r2SCAN+D3(BJ) gives TiSnS2Se2 in Cm a mean layer spacing of 5.998 Å.

SevenNet-0 (machine-learned potential) predicts that P incorporated on the Se sublattice (site 1 of 6) in monoclinic PdTaNbSe₆ in Cm (1 in 30) (remark: doubtful: it includes the strain energy of another functional's geometry) has an energy of substitution of 0.75 eV.

rev-vdW-DF2 predicts that a neutral vacancy on the Te sublattice (next to 3 Mo) in hexagonal TaMoTe₄ in P6̄m2 (24-atom cell, from the pure elements) has an energy of formation of 3.12 eV.

rev-vdW-DF2 gives a sheet of TlAlBr4 in C2/m (2 layers) an average nearest-neighbor distance ⟨d_NN⟩ of 2.627 Å, a separation of the outermost nuclei along the surface normal of 8.809 Å and a mean layer spacing of 5.680 Å.

GGA-PBE gives Ta2VC3 in I4/mmm a lattice parameter a of 3.108 Å, a c-axis length of 13.23 Å, a mass density of 11.66 g/cm3, an average nearest-neighbor distance ⟨d_NN⟩ of 2.152 Å and a closest atom–atom distance of 2.123 Å.

PBE+D3(BJ) predicts that a sheet of Al2SeS in R3m (1 layer) has an average nearest-neighbor distance ⟨d_NN⟩ of 2.384 Å, a separation of the outermost nuclei along the surface normal of 4.818 Å and a lattice parameter a of 3.639 Å.

HSE06@PBE gives the (11-20) surface of w-BN in P63mc (10.2 Å film) a calculated bandgap energy of 5.51 eV. In experiments on bulk BN (hexagonal, P63/mmc), the band gap is 6.0 eV.

MACE-MPA-0+D3(BJ) (machine-learned potential) predicts that InGa2Al2Sb5 in R3m has a stiffness matrix element C44 of 19.70 GPa, a Poisson's ratio (Hill) of 0.311, an empirically predicted hardness H_V of 3.483 GPa, an isotropic aggregate V_P of 4.065 km/s, a polycrystalline shear wave velocity of 2.128 km/s and a Debye temperature from elastic wave velocities of 228.3 K.

SevenNet-l3i5+D3(BJ) (machine-learned potential) predicts that monoclinic In₃Ga₃S₂Se₄ in Cm has a heat of formation of -0.55 eV per atom.

PBEsol+U gives TaNbO5 in Cm a volume per atom of 13.8 Å^3/atom.

rev-vdW-DF2 gives a free-standing 2D crystal of rhombohedral WS₂ (3 layers) (remark: doubtful) an EA of 4.04 eV.

GGA-PBEsol predicts that N-phase NaNbO₃(112̄0) surface (5.5 Å film) has a calculated bandgap energy of 3.35 eV. Experiment gives bulk NaNbO3 (Pbcm) a band gap of 3.4 eV (photoconductivity).

GGA-PBEsol predicts that orthorhombic ZrNiGe₂(100) surface in Pmn2₁ (5.9 Å film) has a vacuum work function of 4.24 eV.

r2SCAN+D3(BJ) gives monoclinic ordered Sb₂S₁.₅Se₁.₅ in P2₁/m a direction-averaged hole mass m_h (harmonic mean) of 0.829 m0.

MACE-MPA-0+D3(BJ) (machine-learned potential) predicts that rhombohedral ZnGeN₂ in R3m has a stiffness matrix element C44 of 61.61 GPa.

WC predicts that tetragonal TiVO₄(100) surface in P4̄2₁m (4.6 Å film) has a density of states within about 0.2 eV of the Fermi energy of 0.358 states/eV per atom, a spin polarization near E_F of 97.04 % and a largest single-site spin moment (m_max) of 0.847 μ_B.

LDA gives the (001) surface of rock-salt NbC in Fm-3m (9.0 Å film) a density of states within about 0.2 eV of the Fermi energy of 0.413 states/eV per atom.

PET-OMat-S (machine-learned potential) gives Ti2CN in R-3m a heat of formation of -1.37 eV per atom.

r²SCAN predicts that the (100) surface of Li2MgZrO4 in I-4m2 (8.4 Å film) has an E_surf of 1.00 J/m2.

GGA-PBEsol predicts that tetragonal BaIn₄(100) surface in I4/mmm (4.9 Å film) has an E_surf of 0.62 J/m2.

SevenNet-l3i5 (machine-learned potential) predicts that tetragonal TlGaTe₂ in I4/mcm has a heat of formation of -0.39 eV per atom.

MACE-MPA-0 (machine-learned potential) predicts that rock-salt InP has a heat of formation of 0.00 eV per atom. Experimentally, InP (F-43m) has a formation enthalpy of -88.7 kJ/mol (298 K).

BLYP predicts that trigonal RuNi₂Si₆(101̄0) surface in P3̄m1 (13.3 Å film) has a vacuum work function of 4.29 eV.

GGA-PBE predicts that orthorhombic NbV in Cmmm has a lattice parameter a of 3.210 Å, a b of 4.642 Å, a c-axis length of 4.265 Å, a mass density of 7.516 g/cm3, an average nearest-neighbor distance ⟨d_NN⟩ of 2.669 Å and a closest atom–atom distance of 2.669 Å.

GGA-PBEsol gives F incorporated on the O sublattice (next to 1 W) in tetragonal WO₃ in P4̄2₁m (8.33% F) a lattice parameter a of 7.565 Å, a c-axis length of 3.885 Å, a mean nearest-neighbor distance d_NN of the dopant site of 1.927 Å and a volume change per atom of -0.015 %.

AM05 predicts that rhombohedral NbSiC₂(112̄0) surface in R3m (9.6 Å film) has a vacuum work function of 3.75 eV.

rev-vdW-DF2 gives I incorporated on the S sublattice in hexagonal WMo₃S₂Te₆ in P6̄m2 (1 in 6) an energy of substitution of 1.04 eV.

GGA-PBE predicts that neutral antisite Ta on the Sc sublattice in rhombohedral ScTaC₂ in R3̄m (28-atom cell, from the pure elements) has an energy of formation of -0.35 eV.

GGA-PBE predicts that a free-standing 2D crystal of WPBr has a lattice parameter a of 3.260 Å, an average nearest-neighbor distance ⟨d_NN⟩ of 2.521 Å, a separation of the outermost nuclei along the surface normal of 3.442 Å and a mean bond length at the W site for 6-fold coordination of 2.553 Å.

r2SCAN+rVV10 predicts that Bi substituting for Mg in MgZnCl4 in C2/m (under +1.6% of biaxial strain in the (100) plane ({0001} on the underlying hexagonal axes), 1 in 6) (remark: doubtful: it includes the strain energy of another functional's geometry) has an energy of substitution of 5.29 eV.

PBE+D3(BJ) predicts that I substituting for S in Hf2SSeTe2 in P3m1 (1 in 4) has a lattice parameter a of 3.716 Å, a c-axis length of 13.49 Å, an avg. dopant–NN distance (3 neighbors) of 2.978 Å and a volume change per atom of 3.767 %.

revPBE predicts that monoclinic Te₁₁Se(001) surface in C2 (5.9 Å film) (remark: doubtful: it includes the strain energy of another functional's geometry) has an E_surf of 0.13 J/m2.